DFT results

compound, symmetry, theory, atomic volume [Å3/atom]
Be2GeSiAs4, I-4, r²SCAN, 19